At the r²SCAN+rVV10 level, ZnRhBa2N [P21/m, #11] shows an absorption of a small sphere in water (400 to 700 nm) of 18 μm²/μm³ and an absorption of a small sphere in water (700 to 1350 nm) of 4.8 μm²/μm³. At the r²SCAN+rVV10 level, BiIrSr2N [P4/mmm, #123] shows an absorption of a small sphere in water (400 to 700 nm) of 22 μm²/μm³ and an absorption of a small sphere in water (700 to 1350 nm) of 6.8 μm²/μm³. According to DFT (r2SCAN), Sn3GaPt4Sr2 [P-4m2, #115] has an absorption of a small sphere in water (400 to 700 nm) of 30 μm²/μm³ and an absorption of a small sphere in water (700 to 1350 nm) of 5.5 μm²/μm³. At the DFT (r2SCAN) level, In3AuZr12 [P4/mmm, #123] shows an absorption of a small sphere in water (400 to 700 nm) of 17 μm²/μm³ and an absorption of a small sphere in water (700 to 1350 nm) of 4.1 μm²/μm³. According to DFT (r2SCAN), Pt5Mn [Cmmm, #65] has an absorption of a small sphere in water (400 to 700 nm) of 13 μm²/μm³ and an absorption of a small sphere in water (700 to 1350 nm) of 3.0 μm²/μm³. At the DFT (r2SCAN) level, ZnPtSc [Cmcm, #63] shows an absorption of a small sphere in water (400 to 700 nm) of 21 μm²/μm³ and an absorption of a small sphere in water (700 to 1350 nm) of 6.1 μm²/μm³. According to DFT (r2SCAN), Ag5As [Cm, #8] has an absorption of a small sphere in water (400 to 700 nm) of 19 μm²/μm³ and an absorption of a small sphere in water (700 to 1350 nm) of 3.7 μm²/μm³. According to DFT (r2SCAN), Sr2Au6InGa [C2/m] has an absorption of a small sphere in water (400 to 700 nm) of 27 μm²/μm³ and an absorption of a small sphere in water (700 to 1350 nm) of 3.8 μm²/μm³. At the DFT (r2SCAN) level, Ru6Sc5Si [Immm, #71] shows an absorption of a small sphere in water (400 to 700 nm) of 14 μm²/μm³ and an absorption of a small sphere in water (700 to 1350 nm) of 7.8 μm²/μm³. At the r²SCAN+rVV10 level, GaHg2Br [P21/m, #11] shows an absorption of a small sphere in water (400 to 700 nm) of 12 μm²/μm³ and an absorption of a small sphere in water (700 to 1350 nm) of 4.5 μm²/μm³. According to DFT (r2SCAN), Al6IrCa [P4/mmm, #123] has an absorption of a small sphere in water (400 to 700 nm) of 18 μm²/μm³ and an absorption of a small sphere in water (700 to 1350 nm) of 6.1 μm²/μm³. According to r²SCAN+rVV10, Y3TeSe2 [P-3m1] has an absorption of a small sphere in water (400 to 700 nm) of 42 μm²/μm³ and an absorption of a small sphere in water (700 to 1350 nm) of 7.1 μm²/μm³. At the DFT (r2SCAN) level, SnHf2P [P63/mmc, #194] shows an absorption of a small sphere in water (400 to 700 nm) of 14 μm²/μm³ and an absorption of a small sphere in water (700 to 1350 nm) of 5.9 μm²/μm³. According to DFT (r2SCAN), AlGa4Sc5 [P4/mmm, #123] has an absorption of a small sphere in water (400 to 700 nm) of 13 μm²/μm³ and an absorption of a small sphere in water (700 to 1350 nm) of 3.2 μm²/μm³. According to DFT (r2SCAN), OsO2 (osmium dioxide) [P42/mnm, #136] has an absorption of a small sphere in water (400 to 700 nm) of 39 μm²/μm³ and an absorption of a small sphere in water (700 to 1350 nm) of 6.0 μm²/μm³. According to DFT (r2SCAN), Mg3PdAl3Si2 [P-62m] has an absorption of a small sphere in water (400 to 700 nm) of 9.4 μm²/μm³ and an absorption of a small sphere in water (700 to 1350 nm) of 3.0 μm²/μm³.